{"compound": "WCl6 adsorbed on Si-terminated tetragonal WSi2(112) precovered with 6.4 Cl per nm²", "system": "1.24 nm² cell", "method": "RPBE//rev-vdW-DF2", "remark": "the same calculation in rev-vdW-DF2 missed its lab check on clean surfaces; the surface itself rearranges; it may split as it lands; a ligand has nearly left the adsorbed molecule; the layer has a lower arrangement that the search missed; may include a further rebuilding of the surface", "adsorption energy (negative if bound) [eV]": 0.52}